First-principles data

formula & symmetry & system & method & remark & work function [eV] \\
\hline
GaInSSe & P2/m & (100) surface plane, t_film = 14.2 Å & DFT (PBEsol) & - & 5.22 \\
Au4Lu & I4/m & (110) surface plane, t_film = 14.1 Å & DFT (PBEsol) & - & 4.90 \\
Ni4Rh & I4/mmm & (110) surface plane, t_film = 3.6 Å & HSE06 hybrid DFT & doubtful: the run may have ended in a false, metastable or unconverged electronic or spin state & 4.70 \\
AlFeMnMoV & R3m & (11-20) surface plane, t_film = 8.1 Å & HSE06 hybrid DFT & - & 4.83 \\